Calculations on the Ni-Zr-Ti compound Ni₄ZrTi₃ [I4/mmm] with r²SCAN yield a total magnetic moment per atom of 0.1 μ_B/atom.
With PBEsol, we obtain for the (110) face of Co-Ni-Cu compound CoNiCu [P4mm] (t_film = 6.9 Å) a total magnetic moment per atom of 0.8 μ_B/atom.
Calculations on the (110) face of Fe-Rh-Ga compound FeRh₅Ga₄ [P4/mmm] (t_film = 4.2 Å) with PBEsol yield a total magnetic moment per atom of 0.4 μ_B/atom.
Calculations on the (110) surface of TiRuCoGe [F-43m] (6.3 Å film) with HSE06 yield a total magnetic moment per atom of 0.2 μ_B/atom.
With AM05, we obtain for a (100) film of Rb2NaMnF6 (about 12 Å thick) a total magnetic moment per atom of 0.4 μ_B/atom.
Calculations on a slab model of the (112̄0) surface of LaIrAs₂ (lanthanum iridium arsenide) (approximately 10 Å thick, indexed in the ordered unit cell, with Pr on the outermost La sites) with PBEsol yield a total magnetic moment per atom of 0.2 μ_B/atom.
With r²SCAN, we obtain for a slab model of the (001) surface of Mo-Co compound MoCo₂ (~8 Å thick ({0001} of the parent hexagonal lattice)) a total magnetic moment per atom of 0.7 μ_B/atom.
With PBEsol+SOC, we obtain for the (112̄0) face of VS (vanadium sulfide) [P6̄m2] (t_film = 6.2 Å) a total magnetic moment per atom of 0.4 μ_B/atom.
Calculations on the Sc-Hf-Co compound ScHfCo₂ [P4/mmm] with PBEsol+SOC yield a total magnetic moment per atom of 0.3 μ_B/atom.
With PBEsol, we obtain for the (110) face of Cr-Ni compound CrNi₅ [P4/mmm] (t_film = 6.9 Å) (remark: doubtful) a total magnetic moment per atom of 0.5 μ_B/atom.
Calculations on the (101̄0) face of Fe-Co compound Fe₄Co [P3̄m1] (t_film = 4.2 Å) with PBEsol (remark: doubtful) yield a total magnetic moment per atom of 1.4 μ_B/atom.
Calculations on the (010) face of Mg₅VO₆ (magnesium vanadium oxide) [C2/m] (t_film = 4.5 Å) with LDA+U+SOC yield a total magnetic moment per atom of 0.2 μ_B/atom.
With PBEsol+SOC, we obtain for the Hf-Ir-Co-In compound HfIrCoIn [F4̄3m] a total magnetic moment per atom of 0.2 μ_B/atom.
With r²SCAN+rVV10, we obtain for the (100) surface of CoPt4Cu5 [P-1] (8.5 Å film) a total magnetic moment per atom of 0.3 μ_B/atom.
Calculations on the (112̄0) face of RbEuS₂ (rubidium europium sulfide) [R3̄m] (t_film = 6.2 Å) with PBEsol yield a total magnetic moment per atom of 1.5 μ_B/atom.
With LDA, we obtain for the (100) surface of CoNi2Zn [I4/mmm] (7.1 Å film) a total magnetic moment per atom of 0.6 μ_B/atom.
With LDA, we obtain for VPt7 [I4/mmm] a total magnetic moment per atom of 0.1 μ_B/atom.
Calculations on the Ti-Co-Ni compound Ti₈Co₃Ni [C2/m] with HSE06 yield a total magnetic moment per atom of 0.2 μ_B/atom.
Calculations on the (101) face of Co-Fe compound Co₂Fe [I4/mcm] (t_film = 8.6 Å) with PBEsol yield a total magnetic moment per atom of 2.0 μ_B/atom.
Calculations on the (110) face of CrMn₂Si (chromium manganese silicide) [Fm3̄m] (t_film = 5.9 Å) with LDA (remark: doubtful) yield a total magnetic moment per atom of 0.3 μ_B/atom.
With HSE12, we obtain for the (10-10) surface of TiCu2 [P63/mmc] (8.3 Å film) a total magnetic moment per atom of 0.7 μ_B/atom.
Calculations on the (110) surface of TiVO4 [I41md] (11.4 Å film) with r²SCAN yield a total magnetic moment per atom of 0.2 μ_B/atom.
With r²SCAN, we obtain for the (101̄0) face of Ir-Co-Ni-Ga compound IrCo₂NiGa₄ [R3̄m] (t_film = 5.9 Å) a total magnetic moment per atom of 0.4 μ_B/atom.
Calculations on a freestanding sheet of MnRuSe₂ (manganese ruthenium selenide) [P4̄m2] (1-layer) with rVV10 yield a total magnetic moment per atom of 0.5 μ_B/atom.